Computed values

* trigonal TiSn₂S₆ in P3̄1m: LDA (VWN) (remark: doubtful: it includes the strain energy of another functional's geometry) ΔE_mix vs. P3̄m1 SnS₂ and P3̄m1 TiS₂ 94.06 meV atom⁻¹